DFT results

cubic SrCl₂(111)/hexagonal MoSe₂(0001) was studied in r2SCAN+rVV10, where its ideal work of separation (W_sep) equals 0.202 J m-2, its minimum interfacial distance equals 3.34 Å and its interface dipole Δ equals 0.0858 eV.
Within r2SCAN+rVV10, cubic Ir(100)/rock-salt MgO(100) (remark: this method failed a lab check: work of separation) is found to have an ideal work of separation (W_sep) of 1.09 J m-2.
Within r2SCAN+rVV10, the VC(001) (rock salt type)–Cr(110) interface is found to have a separation work of 3.40 J m-2, a Wad (capped at 2γ_metal) of 3.40 J m-2, a Young's contact angle of 85.1 ° and a separation between the metal and substrate slabs of 1.52 Å.
cubic NaF(100)/orthorhombic Ag₂SiO₃(001) was studied in r2SCAN+rVV10, where its ideal work of separation (W_sep) equals 0.341 J m-2, its minimum interfacial distance equals 2.22 Å and its interface dipole Δ equals -0.671 eV.
Within r2SCAN+rVV10, hexagonal LaGa₂(0001)/cubic BaF₂(111), coincidence cell 2 (remark: this method failed a lab check: work of separation) is found to have an ideal work of separation (W_sep) of 0.477 J m-2.
Within r2SCAN+rVV10, hexagonal Cr₂AlC(0001)/hexagonal GaS(0001) (remark: this method failed a lab check: work of separation) is found to have an ideal work of separation (W_sep) of 1.44 J m-2.
the HfSiO₄(100) (zircon type)–W(110) interface was studied in r2SCAN+rVV10 (remark: this method failed a lab check: a work of adhesion's change between two substrates), where its separation work equals 1.52 J m-2, its Wad (capped at 2γ_metal) equals 1.52 J m-2 and its Young's contact angle equals 128 °.
Within r2SCAN+rVV10, cubic LiBr(110)/cubic Si(110), coincidence cell 3 is found to have an ideal work of separation (W_sep) of 0.752 J m-2, a minimum interfacial distance of 2.55 Å and an interface dipole Δ of -1.34 eV.
tetragonal SnO₂(100)/double perovskite Ca₃WO₆(010), coincidence cell 2 was studied in r2SCAN+rVV10, where its ideal work of separation (W_sep) equals 2.20 J m-2, its minimum interfacial distance equals 2.01 Å and its interface dipole Δ equals 2.24 eV.
pyrite-type PdAs₂(110)/cubic In₂O₃(110) was studied in r2SCAN+rVV10 (remark: this method failed a lab check: work of separation), where its ideal work of separation (W_sep) equals 1.02 J m-2.
cubic HfC(100)/orthorhombic AlGaN₂(010) [wurtzite (10-10)] was studied in r2SCAN+rVV10 (remark: this method failed a lab check: work of separation), where its ideal work of separation (W_sep) equals 1.58 J m-2.
Within r2SCAN+rVV10, F-43m GaAs(110) on Pnnm OsP2(101), fit 2 is found to have an ideal work of separation (W_sep) of 1.51 J m-2, a minimum interfacial distance of 2.33 Å and an interface dipole Δ of -0.407 eV.
Within r2SCAN+rVV10, cubic NaCl(110)/trigonal Se(10-10) is found to have an ideal work of separation (W_sep) of 0.205 J m-2, a minimum interfacial distance of 3.13 Å and an interface dipole Δ of 0.0883 eV.
Im-3m Ta(100) on P4/mbm YB4(001), fit 2 was studied in r2SCAN+rVV10, where its ideal work of separation (W_sep) equals 5.47 J m-2, its minimum interfacial distance equals 2.18 Å and its contact potential equals -0.812 eV.
Within r2SCAN+rVV10, orthorhombic Pd₇Se₄(110)/tetragonal Cu₂ZnGeSe₄(101) (remark: this method failed a lab check: work of separation) is found to have an ideal work of separation (W_sep) of 1.36 J m-2.
P63mc CdBr2(0001) [4H polytype] on Fm-3m ThO2(111) was studied in r2SCAN+rVV10, where its ideal work of separation (W_sep) equals 0.367 J m-2, its minimum interfacial distance equals 3.48 Å and its interface dipole Δ equals -0.423 eV.
cubic Nb₃Ge(100)/cubic CaO(100) was studied in r2SCAN+rVV10 (remark: this method failed a lab check: work of separation), where its ideal work of separation (W_sep) equals 1.38 J m-2.
Within r2SCAN+rVV10, P4/nmm PrSF(001) on P4/nmm NdSF(001) is found to have an ideal work of separation (W_sep) of 1.48 J m-2, a minimum interfacial distance of 2.93 Å and an interface dipole Δ of -0.112 eV.
fcc Pt(100)/fluorite-type PtIn₂(111), coincidence cell 3 was studied in r2SCAN+rVV10, where its ideal work of separation (W_sep) equals 3.06 J m-2, its minimum interfacial distance equals 2.53 Å and its contact potential equals 1.58 eV.
trigonal GeO₂(10-11)/tetragonal Na₂HgO₂(001) was studied in r2SCAN+rVV10, where its ideal work of separation (W_sep) equals 1.09 J m-2, its minimum interfacial distance equals 1.71 Å and its interface dipole Δ equals 3.71 eV.
hexagonal Pm(0001)/cubic SrO(100) was studied in r2SCAN+rVV10 (remark: this method failed a lab check: work of separation), where its ideal work of separation (W_sep) equals 0.859 J m-2.
perovskite CaSnO₃(100)/orthorhombic Bi₂S₃(100) was studied in r2SCAN+rVV10, where its ideal work of separation (W_sep) equals 0.792 J m-2, its minimum interfacial distance equals 2.29 Å and its interface dipole Δ equals 0.183 eV.
Within r2SCAN+rVV10, cubic LiCl(100)/cubic InAs(110) is found to have an ideal work of separation (W_sep) of 0.201 J m-2, a minimum interfacial distance of 3.00 Å and an interface dipole Δ of 0.0110 eV.
Within r2SCAN+rVV10, Fm-3m Au(110) on Cc BiScO3(010) (remark: this method failed a lab check: work of separation) is found to have an ideal work of separation (W_sep) of 1.04 J m-2.
CrB-type TaB(001)/orthorhombic VB(010) was studied in r2SCAN+rVV10, where its ideal work of separation (W_sep) equals 5.48 J m-2, its minimum interfacial distance equals 2.13 Å and its contact potential equals -0.236 eV.
cubic TaC(100)/rhombohedral Bi(0001) was studied in r2SCAN+rVV10, where its ideal work of separation (W_sep) equals 0.711 J m-2, its minimum interfacial distance equals 2.91 Å and its contact potential equals -0.501 eV.
Fm-3m Al(100) on I4/mmm Sm2O2Te(101), fit 3 was studied in r2SCAN+rVV10 (remark: this method failed a lab check: work of separation), where its ideal work of separation (W_sep) equals 0.929 J m-2.
Fm-3m TiN(100) on P63/mmc NbSe2(0001) was studied in r2SCAN+rVV10, where its ideal work of separation (W_sep) equals 1.48 J m-2, its minimum interfacial distance equals 2.68 Å and its contact potential equals -2.93 eV.
Within r2SCAN+rVV10, Fm-3m BaF2(111) on F-43m GaSb(111)A, fit 2 is found to have an ideal work of separation (W_sep) of 0.645 J m-2, a minimum interfacial distance of 2.09 Å and an interface dipole Δ of -1.19 eV.
cubic CaF₂(110)/monoclinic Lu₂WO₆(101), coincidence cell 3 was studied in r2SCAN+rVV10, where its ideal work of separation (W_sep) equals 1.20 J m-2, its minimum interfacial distance equals 2.10 Å and its interface dipole Δ equals -2.43 eV.
Within r2SCAN+rVV10, Fm-3m Pt(100) on Pnma PtGe(011), fit 4 is found to have an ideal work of separation (W_sep) of 3.43 J m-2, a minimum interfacial distance of 2.33 Å and a contact potential of 0.890 eV.
cubic AlP(111)A/hexagonal Si₃N₄(0001) was studied in r2SCAN+rVV10, where its ideal work of separation (W_sep) equals 2.93 J m-2, its minimum interfacial distance equals 1.83 Å and its interface dipole Δ equals -1.44 eV.